{"compound": "SnVO(PO4)", "space_group": "P-1", "method": "r2SCAN+U", "number of electrons in occupied 3p states per P atom": 1.0, "centroid of the occupied P 3p PDOS (E_VBM = 0) [eV]": -7.34, "number of electrons in occupied 2p states per O atom": 5.0, "centroid of the occupied O 2p PDOS (E_VBM = 0) [eV]": -4.99}
{"compound": "Ca2Ni2GeSi", "space_group": "P4mm", "method": "r2SCAN", "bare Drude plasma energy [eV]": 4.27, "minimum unscreened plasma energy over polarizations [eV]": 2.78, "lowest plasmon frequency [eV]": 13.95, "solar energy absorption of an opaque layer [%]": 46, "VLT (10 nm film) [%]": 35, "width of the energy range where the principal components of Re ε differ in sign [eV]": 0.00}
{"compound": "Sc3Cu2Ga", "space_group": "P-3m1", "method": "r2SCAN", "ε″ (interband, 0.5 eV)": 43, "ε″ (interband, 0.75 eV)": 17, "ε″ (interband, 1 eV)": 11, "ε″ (interband, 1.25 eV)": 9.4, "ε″ (interband, 1.5 eV)": 12, "ε″ (interband, 2 eV)": 13}
{"compound": "AgBi2F11", "space_group": "Ibam", "method": "r2SCAN", "number of electrons in occupied 2p states per F atom": 5.6, "occupied F 2p band centre relative to E_F [eV]": -3.04}